Simulation summary

Formula & System & Method & Remark & Ta–As stretching force constant for the 4 nearest As neighbors [eV/Å²] \\
\hline
zinc blende InAs & tantalum at the indium position (TaIn), net charge +2 e & DFT (r2SCAN) & the host's gap nearly or wholly closes in this functional & 8.9 \\